crystal; space group; system; theory; remark; result
Y2CN2O2; P-3m1, No. 164; -1.5% biaxial strain parallel to (0001); r²SCAN; -; "energy relative to the unstrained cell 4.780 meV/atom; mean in-plane stress, positive in tension -3.578 GPa"
Ba2IrO6; Fm-3m, No. 225; -; r²SCAN; -; energy of formation -1.74 eV/atom
NaGeCl3; R3c, No. 161; +2.25% biaxial strain parallel to (0001); PBEsol; without LO-TO splitting; top optical phonon 292 cm-1
B4Al2PSb5; P3m1, No. 156; -; LDA; -; volume 19.5 Å³/atom
MgHf2B6; P6/mmm, No. 191; -; PBEsol; -; phonon-limited resistivity at 300 K 8.4 μΩ cm
MgHfGeO5; Cmc21, No. 36; -; r²SCAN+D3(BJ)-ATM; -; volume 11.9 Å³/atom
Cd2HgSe3; Cc, No. 9; -1.5% biaxial strain parallel to (001); Stillinger-Weber (force field); without LO-TO splitting; top optical phonon 255 cm-1
Cs2SrCdBi2; P-4m2, No. 115; -; TASK; -; hole mass (harmonic mean over directions) 0.669 m_e